Calculated properties

GaAlNBi (Pmn21) was studied in rev-vdW-DF2, where its density of states within about 0.2 eV of the Fermi level equals 0.312 states/eV per atom. CNTaTi3 (Amm2, no. 38) was studied in r2SCAN, where its density of states within about 0.2 eV of the Fermi level equals 0.406 states/eV per atom. Au2GdMg (Fm-3m, no. 225) was studied in r2SCAN, where its density of states within about 0.2 eV of the Fermi level equals 0.585 states/eV per atom, its mean Fermi velocity equals 6.896 10⁵ m/s, its spin polarisation near the Fermi level equals -0.84 %, its shear modulus (Hill average) equals 7.40 GPa, its Young's modulus (Hill average) equals 21.61 GPa and its elastic constant C11 equals 118.6 GPa. Within r2SCAN, Fe5SiZn4 (P4/mmm, no. 123) is found to have a density of states within about 0.2 eV of the Fermi level of 0.559 states/eV per atom, a spin polarisation near the Fermi level of -51.36 % and a largest spin moment on one atom of 2.672 μB. Within WC, LaO6Rh2 (P-31m, no. 162) (under biaxial strain of +2.4% in the (10-10) plane) is found to have a density of states within about 0.2 eV of the Fermi level of 0.496 states/eV per atom, a spin polarisation near the Fermi level of -6.41 % and a largest spin moment on one atom of 0.751 μB. Ti3Nb3Ir2 (Pmm2) was studied in r²SCAN-L, where its density of states within about 0.2 eV of the Fermi level equals 0.880 states/eV per atom. Within vdW-DF3-opt2, Mg5Sr (P6/mmm, no. 191) is found to have a density of states within about 0.2 eV of the Fermi level of 0.569 states/eV per atom. As2KSn2 (R-3m, no. 166) was studied in revTPSS, where its density of states within about 0.2 eV of the Fermi level equals 0.348 states/eV per atom. manganese disulfide (P63mc, no. 186) was studied in optB88-vdW, where its density of states within about 0.2 eV of the Fermi level equals 0.464 states/eV per atom, its spin polarisation near the Fermi level equals -12.67 % and its largest spin moment on one atom equals 2.826 μB. As measured, MnS2 (Pa-3) has an ordered moment of 5 μB (for Mn, 4.2 K). Within rSCAN, Fe4SiTi3 (Im-3m, no. 229) (under an applied pressure of 15 GPa) is found to have a density of states within about 0.2 eV of the Fermi level of 0.112 states/eV per atom. Ir2Pt3 (R-3m) was studied in vdW-DF, where its density of states within about 0.2 eV of the Fermi level equals 1.304 states/eV per atom. In4NAs3 (Pmm2) was studied in LDA, where its density of states within about 0.2 eV of the Fermi level equals 0.046 states/eV per atom. Al3Te4 (C2/m, no. 12) was studied in LDA, where its density of states within about 0.2 eV of the Fermi level equals 0.234 states/eV per atom. Fe2NNiPt (P4/mmm, no. 123) (under an applied pressure of 10 GPa) was studied in rVV10, where its density of states within about 0.2 eV of the Fermi level equals 0.821 states/eV per atom, its spin polarisation near the Fermi level equals -61.12 %, its largest spin moment on one atom equals 2.422 μB, its magnetocrystalline anisotropy (positive for an easy axis) equals 0.292 meV/atom, its magnetocrystalline anisotropy per volume (positive for an easy axis) equals 4.213 MJ/m³ and its orbital moment of the most magnetic element equals 0.041 μB. Fe6Ni2PdPt (P4mm, no. 99) was studied in HSE06, where its density of states within about 0.2 eV of the Fermi level equals 0.295 states/eV per atom, its spin polarisation near the Fermi level equals -29.25 % and its largest spin moment on one atom equals 3.514 μB. Co2CuHf4 (R-3m, no. 166) (uniaxially strained by +2.4% along [0001]) was studied in optB88-vdW, where its density of states within about 0.2 eV of the Fermi level equals 0.998 states/eV per atom. Within LDA, NRuZr2 (Immm, no. 71) is found to have a density of states within about 0.2 eV of the Fermi level of 0.975 states/eV per atom and a mean Fermi velocity of 2.528 10⁵ m/s. Within SG4, PbTe3 (P4/nmm, no. 129) is found to have a density of states within about 0.2 eV of the Fermi level of 0.500 states/eV per atom. Within r2SCAN, Hf3NiO (Cmcm, no. 63) is found to have a density of states within about 0.2 eV of the Fermi level of 0.626 states/eV per atom, a shear modulus (Hill average) of 87.87 GPa, a Young's modulus (Hill average) of 226.4 GPa, a Poisson's ratio (Hill average) of 0.288, a longitudinal speed of sound in a polycrystal of 4.740 km/s and a transverse speed of sound in a polycrystal of 2.586 km/s. Within r²SCAN+rVV10, Hf2S3Se3Ta (Cm, no. 8) is found to have a density of states within about 0.2 eV of the Fermi level of 0.315 states/eV per atom. AsBiHf2 (R-3m, no. 166) was studied in WC, where its density of states within about 0.2 eV of the Fermi level equals 0.429 states/eV per atom and its mean Fermi velocity equals 4.042 10⁵ m/s. GaOs2W (P4/mmm, no. 123) was studied in HSE06, where its density of states within about 0.2 eV of the Fermi level equals 0.380 states/eV per atom and its mean Fermi velocity equals 7.578 10⁵ m/s. CoNiRu5 (R3m, no. 160) was studied in TM, where its density of states within about 0.2 eV of the Fermi level equals 1.174 states/eV per atom, its spin polarisation near the Fermi level equals -19.38 % and its largest spin moment on one atom equals 1.704 μB. Within HSE06, Ga2Nb3 (P4/mbm, no. 127) is found to have a density of states within about 0.2 eV of the Fermi level of 0.324 states/eV per atom.